Computed values

formula & symmetry & system & functional & remark & result \\
\hline
barium magnesium telluride BaMgTe₂ & R3m, No. 160 & - & r2SCAN & without LO-TO splitting & highest Γ-point phonon frequency 219 cm-1 \\
francium rubidium silver telluride FrRbAg₂Te₂ & P3̄m1, No. 164 & under 4.5 GPa pressure & HISS & - & computed energy gap 1.94 eV \\